Task: estimate the rev-vdW-DF2 result for the band of the antisymmetric C-H stretch of CH3 bonded to O (6 modes per cell) at the reacting site after the step Hf-O-H* + Ti(OMe)4 → Hf-O-Ti(OMe)3* + MeOH (earlier: HfCl4 binds at O-H and loses Cl as HCl, then H2O replaces the grafted group's Cl with OH, releasing HCl (three times)) on α-cristobalite SiO2(101) with 4.9 single silanols per nm² (1.6 nm² cell) (remark: such values missed their lab check in r2SCAN+rVV10; the product may have lower forms).
Answer: harmonic wavenumber (intensity-weighted mean) 2991 cm-1

Q: What does rev-vdW-DF2 give for the band of the rock of NH2 bonded to Si (mixed with the motion of the slab's own bonds; 7 modes per cell) at the reacting site before the step N-H* + MoCl5 → N-MoCl4* + HCl on β-Si3N4(0001) (NH2: 6.0 nm⁻², NH: 6.0 nm⁻²) (1.5 nm² per periodic cell) (remark: such values missed their lab check in r2SCAN+rVV10)?
A: The harmonic wavenumber (intensity-weighted mean) is 863 cm-1.

Q: What does r²SCAN give for a pair made of a native N interstitial and B at the Ga position in GaN (charge +2, Cs symmetry, local vibrational mode: the 9th highest of 11, in a phonon gap) (remark: its lab check passed, but had no case like this)?
A: The harmonic wavenumber is 436 cm-1, the harmonic wavenumber (¹⁵N in place of ¹⁴N at the defect's N) is 433 cm-1 and the harmonic wavenumber (¹⁰B in place of ¹¹B at the defect's B) is 438 cm-1.

Task: estimate the rev-vdW-DF2 result for the band of the bend of CH bonded to two C and Ru (mixed with the C-C stretch of CH bonded to two C and Ru; the 3rd highest in wavenumber of 5 such; 6 modes per cell) at the reacting site after the step RuCp2 → C10H9Ru* + H* (RuCp2 dissociates at a C-H bond of a ring) on Ru(0001) with a (2×2) O adlayer at quarter-monolayer coverage in hcp hollows (1.0 nm² per periodic cell) (remark: such values missed their lab check in r2SCAN+rVV10; the product may have lower forms).
Answer: harmonic wavenumber (intensity-weighted mean) 990 cm-1

Task: estimate the GGA-PBEsol result for the band of the antisymmetric C-H stretch of CH3 bonded to C (4 modes per cell) at the reacting site before the step O-SiH2(NEt2)* + H2O → O-SiH2(OH)* + HNEt2 (earlier: SiH2(NEt2)2 binds at O-H and loses NEt2 as HNEt2) on a-InGaZnO4 (6.9 OH/nm²) (1.2 nm² per periodic cell) (remark: such values missed their lab check in r2SCAN+rVV10; one small patch, and a learned potential made the glass).
Answer: harmonic wavenumber (intensity-weighted mean) 3032 cm-1

Q: What does HSE06 at r²SCAN's lattice give for a pair made of a Si vacancy and a C antisite on the Si site in 4H-CSi [P63mc] (4H polytype, charge -2, Cs symmetry, local vibrational mode: the highest of 4 found about its light atoms, mostly of atoms other than the defect's C, in a phonon gap) (remark: its lab check passed, but had no case like this; the ground state's spin is unsure; further local modes may be missing)?
A: The harmonic wavenumber is 729 cm-1.

Q: What does r²SCAN give for a pair made of H in an interstitial position and B at the Ga position in AsGa (charge +1, Cs symmetry, local vibrational mode: the 2nd highest of 6, shared by the defect's B and H) (remark: the structure may be metastable in r2SCAN)?
A: The harmonic wavenumber is 617 cm-1, the harmonic wavenumber (64-site cell, one k-point) is 614 cm-1 and the harmonic wavenumber (¹⁰B in place of ¹¹B at the defect's B) is 627 cm-1.

Q: What does rev-vdW-DF2 give for the band of the skeletal bend at C bonded to three C and Ru (mixed with the C-C stretch of CH2 bonded to two C; rock of CH3 bonded to C; the higher in wavenumber of 2 such; one mode per cell) at the reacting site after the step O-H* + Ru(EtCp)2 → O-Ru(EtCp)* + EtCpH on hydroxylated α-Al2O3(0001) surface with 15.3 bridging OH groups per nm² (1.4 nm² per periodic cell) (remark: such values missed their lab check in r2SCAN+rVV10; the product may have lower forms)?
A: The harmonic wavenumber is 612 cm-1.

Task: estimate the rev-vdW-DF2 result for the band of the C-H stretch of CH3 bonded to N (the lower in wavenumber of 2 such; 2 modes per cell) at the reacting site after the step SiMe3* → SiMe2* + Me* (earlier: SiMe3(NMe2) dissociates at its bond to NMe2) on Ir(111) with no preadsorbed species (1.0 nm² per periodic cell) (remark: such values missed their lab check in r2SCAN+rVV10; the product may have lower forms).
Answer: harmonic wavenumber (intensity-weighted mean) 2770 cm-1

Q: What does r²SCAN give for a pair made of Te at the As position and C at the As position in AlAs (charge 0, Cs symmetry, local vibrational mode: the 2nd highest of 13 found about its light atoms) (remark: further local modes may be missing)?
A: The harmonic wavenumber is 612 cm-1, the harmonic wavenumber (64-site cell, one k-point) is 619 cm-1 and the harmonic wavenumber (¹³C in place of ¹²C at the defect's C) is 592 cm-1.

Task: estimate the GGA-PBEsol result for the band of the C-H stretch of CH bonded to three Si (one mode per cell) at the reacting site after the step AsH3(g) → AsH2* + H* (at the two atoms of one dimer (bare Si and bare C)) on adsorbate-free Si(001)-(2x1) (2.4 nm² per periodic cell) (remark: the product may have lower forms).
Answer: harmonic wavenumber 2953 cm-1

Task: estimate the r²SCAN+rVV10 result for the band of the antisymmetric Hf-N stretch of N bonded to two C and Hf (mixed with the rock of CH3 bonded to N; symmetric N-C stretch of CH3 bonded to N; one mode per cell) at the reacting site after the step S-H* + Hf(NMe2)4 → S-Hf(NMe2)3* + HNMe2 on fully passivated Ge(100)-2×1 with one SH on each dimer atom along one side of the row and one H on each along the other (1.3 nm² per periodic cell) (remark: the product may have lower forms).
Answer: harmonic wavenumber 552 cm-1 and harmonic wavenumber with D in place of H 489 cm-1

Q: What does HSE06 at r²SCAN's lattice give for a pair made of N at the O position and Hf at the Al position in rhombohedral perovskite AlLaO3 (charge +2, C1 symmetry, local vibrational mode: the only one found about its light atoms) (remark: its lab check passed, but had no case like this)?
A: The harmonic wavenumber is 947 cm-1.

Q: What does PBEsol at r²SCAN's lattice give for a pair made of N at the O position and La at the Hf position in HfO4Zr [Pc] (polar orthorhombic phase, Hf and Zr in alternate (001) planes, charge +2, at a 4-fold site of O, C1 symmetry, local vibrational mode: the highest of 2) (remark: its lab check passed, but had no case like this)?
A: The harmonic wavenumber is 956 cm-1.

Q: What does GGA-PBEsol give for the band of the skeletal bend at C bonded to Mo and O (mixed with the skeletal bend at Mo bonded to five C and four Cu; the 3rd highest in wavenumber of 3 such; 3 modes per cell) at the reacting site after the step Mo(CO)6 → Mo(CO)5* + CO* on Cu(111) with no preadsorbed species (0.9 nm² per periodic cell) (remark: such values missed their lab check in r2SCAN+rVV10; the product may have lower forms)?
A: The harmonic wavenumber (intensity-weighted mean) is 353 cm-1.

Q: What does HSE06 at r²SCAN's lattice give for a pair made of H in an interstitial position and Ti at the Hf position in m-HfO2 (charge 0, C1 symmetry, local vibrational mode: the highest of 3, mainly a stretch of O-H) (remark: rough, as the stretch pulls hard on its neighbours)?
A: The harmonic wavenumber is 3418 cm-1.